DFT results

Formula, Case, Method, Remark, Isotropic ¹³C hyperfine coupling constant [MHz], "Dipolar part of the ¹³C hyperfine interaction, (A∥ − A_iso)/2 [MHz]", Atomic spin population (Voronoi partitioning) [electrons], Integrated s spin density inside the atomic PAW sphere [electrons], l = 1 component of the spin population in the atom's PAW sphere [electrons]
4H-SiC, "hydrogen interstitial complexed with a silicon vacancy (H_i–V_Si), 4H polytype, charge 0, spin 3/2, on the hexagonal site of Si, about C3v symmetry, nucleus: C with 4 Si at 1.88 to 1.89 Å, 2.91 Å from the atom with the most spin, mean of 6 alike", HSE06 hybrid DFT, a state with opposed spins is lower; not HSE06's ground state, 6.25, 1.66, 0.044, 0.003, 0.025